First-principles data

DFT-PBEsol predicts that PdSbSe (P213) has a density of 8.11 g/cm³, an energy above competing phases of -70 meV/atom and a states at Fermi level of 0.41 per eV per atom. Experimentally, it has a density of 8.09 g/cm³ (milotaite, calculated from X-ray cell).

DFT-r2SCAN gives NiOsO₄ (nickel osmium oxide) (Cmmm) a density of 8.51 g/cm³, an energy above competing phases of -36 meV/atom, a cohesive energy of 5.19 eV/atom and a states at Fermi level of 0.29 per eV per atom.

r²SCAN+U predicts that SrLaNiRuO₆ (Pc) has a density of 6.58 g/cm³ and an energy above competing phases of -29 meV/atom.

DFT-r2SCAN gives Sm₂PdGa₃ intermetallic (Cm) a density of 8.23 g/cm³, an energy above competing phases of 31 meV/atom and a states at Fermi level of 0.46 per eV per atom.

r²SCAN+U predicts that YCu2O4 (C2/c) has a density of 6.11 g/cm³ and an energy above competing phases of -43 meV/atom.

DFT-r2SCAN predicts that ScInSn intermetallic (Cmcm) has a density of 6.65 g/cm³, an energy above competing phases of 11 meV/atom, a cohesive energy of 3.71 eV/atom and a states at Fermi level of 0.52 per eV per atom.

DFT-r2SCAN predicts that La₂YIr intermetallic (Pnma) has a density of 7.63 g/cm³, an energy above competing phases of 29 meV/atom, a cohesive energy of 5.31 eV/atom and a states at Fermi level of 0.89 per eV per atom.

r²SCAN+U predicts that SrZnMn(PO₄)₂ (P1̄) has a density of 4.16 g/cm³ and an energy above competing phases of 14 meV/atom.

r²SCAN+rVV10 predicts that Cs₂Ag₂TiS₄ (cesium silver titanium sulfide) (P4₂/mcm) has a density of 4.46 g/cm³, an energy above competing phases of -53 meV/atom and a cohesive energy of 3.99 eV/atom.

vdW-DF-cx gives MoSn₂ intermetallic (P6₂22) a density of 9.01 g/cm³, an energy above competing phases of -19 meV/atom and a states at Fermi level of 0.44 per eV per atom.

DFT-r2SCAN predicts that Hg₂BeTe₃ (mercury beryllium telluride) (Imm2) has a density of 7.18 g/cm³, an energy above competing phases of 31 meV/atom and a cohesive energy of 2.18 eV/atom.

r²SCAN+rVV10 gives Mg2Cd2TeSe3 (P-4m2) a density of 4.63 g/cm³, an energy above competing phases of 27 meV/atom and a cohesive energy of 3.13 eV/atom.

r²SCAN+rVV10 gives ScInTe₃ (scandium indium telluride) (Cmc2₁) a density of 5.43 g/cm³, an energy above competing phases of 17 meV/atom and a cohesive energy of 3.76 eV/atom.

DFT-r2SCAN predicts that GeNb₅Se₈ (C2/m) has a density of 6.71 g/cm³, an energy above competing phases of 190 meV/atom, a cohesive energy of 4.80 eV/atom and a states at Fermi level of 0.37 per eV per atom.

DFT-r2SCAN gives CaIn₂N₂ (calcium indium nitride) (R3̄m) a density of 6.07 g/cm³, an energy above competing phases of -80 meV/atom and a cohesive energy of 3.86 eV/atom.

r²SCAN+rVV10 predicts that K2PtS2 (Immm) has a density of 4.74 g/cm³, an energy above competing phases of -120 meV/atom and a cohesive energy of 3.94 eV/atom.

DFT-r2SCAN gives KGd2CuS4 (Cmcm) a density of 4.86 g/cm³, an energy above competing phases of -28 meV/atom and a cohesive energy of 4.97 eV/atom.

DFT-r2SCAN gives Bi₁₆O₂₅ (bismuth oxide) (I4̄2m) a density of 9.10 g/cm³, an energy above competing phases of 45 meV/atom and a cohesive energy of 3.84 eV/atom.

DFT-r2SCAN gives Mo₂CrB₂ (molybdenum chromium boride) (P4/mbm) a density of 8.34 g/cm³, an energy above competing phases of -8 meV/atom, a cohesive energy of 5.85 eV/atom and a states at Fermi level of 0.50 per eV per atom.

r²SCAN+rVV10 predicts that YWN₂ (yttrium tungsten nitride) (P1̄) has a density of 10.61 g/cm³, an energy above competing phases of 189 meV/atom and a cohesive energy of 6.72 eV/atom.

r²SCAN+rVV10 gives CuHg₂AlS₄ (copper mercury aluminum sulfide) (I4̄2m) a density of 5.97 g/cm³, an energy above competing phases of 36 meV/atom and a cohesive energy of 3.27 eV/atom.

DFT-HSE06 predicts that Dy₃GaO₆ (dysprosium gallium oxide) (Cmc2₁) has a density of 8.22 g/cm³ and an energy above competing phases of 2 meV/atom.

DFT-r2SCAN gives La2MgTiO6 (P21/c) a density of 6.06 g/cm³, an energy above competing phases of -29 meV/atom and a cohesive energy of 6.70 eV/atom.

DFT-r2SCAN predicts that MgZnTeSe (Pca2₁) has a density of 4.46 g/cm³, an energy above competing phases of 32 meV/atom and a cohesive energy of 2.98 eV/atom.

DFT-PBEsol predicts that Y₄Ga₂O (yttrium gallium oxide) (P2₁/m) has a density of 5.15 g/cm³, an energy above competing phases of 66 meV/atom and a states at Fermi level of 0.47 per eV per atom.

DFT-r2SCAN predicts that Y₃ZrN₄ (yttrium zirconium nitride) (Cmmm) has a density of 6.21 g/cm³, an energy above competing phases of 6 meV/atom, a cohesive energy of 6.62 eV/atom and a states at Fermi level of 0.15 per eV per atom.

r²SCAN+rVV10 gives ordered Cd₀.₅Zn₀.₅Te (I4̄2d) a density of 5.72 g/cm³, an energy above competing phases of 3 meV/atom and a cohesive energy of 2.51 eV/atom.

DFT-r2SCAN predicts that Ba4PbBi3O12 (P-1) has a density of 7.99 g/cm³, an energy above competing phases of 8 meV/atom, a cohesive energy of 4.57 eV/atom and a states at Fermi level of 0.13 per eV per atom.

r²SCAN+rVV10 predicts that NbV₃O₁₀ (niobium vanadium oxide) (P4̄m2) has a density of 3.76 g/cm³, an energy above competing phases of 91 meV/atom and a cohesive energy of 6.08 eV/atom.

DFT-r2SCAN gives LaHTe (P6̄m2) a density of 6.41 g/cm³, an energy above competing phases of -101 meV/atom and a cohesive energy of 4.33 eV/atom.

DFT-r2SCAN gives MgCdZn₂Se₄ (magnesium cadmium zinc selenide) (I4̄2m) a density of 4.84 g/cm³, an energy above competing phases of 16 meV/atom and a cohesive energy of 2.95 eV/atom.

r²SCAN+rVV10 predicts that Sc₃CAs (Cmcm) has a density of 4.29 g/cm³, an energy above competing phases of -27 meV/atom, a cohesive energy of 5.72 eV/atom and a states at Fermi level of 0.52 per eV per atom.